DFT results

When tetragonal Mo5CrGa2 (space group No. 115) is calculated with r2SCAN, the single-crystal elastic constant C11 is 419 GPa, the single-crystal elastic constant C12 is 121 GPa, the single-crystal elastic constant C13 is 114 GPa, the single-crystal elastic constant C33 is 415 GPa, the single-crystal elastic constant C44 is 105 GPa and the single-crystal elastic constant C66 is 104 GPa.

When monoclinic Ba4Ir2Ga3 (space group No. 12) is calculated with r2SCAN, the single-crystal elastic constant C11 is 47.6 GPa, the single-crystal elastic constant C12 is 34.3 GPa, the single-crystal elastic constant C13 is 23.1 GPa, the single-crystal elastic constant C22 is 77.5 GPa, the single-crystal elastic constant C23 is 23.7 GPa and the single-crystal elastic constant C33 is 54.1 GPa.